First-principles data

Calculations on NH₃ on the fully Si–CH₃ terminated Si(111) surface (adsorbed without dissociation, 0.87/nm²) with r2SCAN+rVV10 yield a smallest interatomic distance between non-bonded adsorbate N and surface H atoms of 2.73 Å and a largest change in nitrogen-hydrogen bond length on adsorption of 0.001 Å.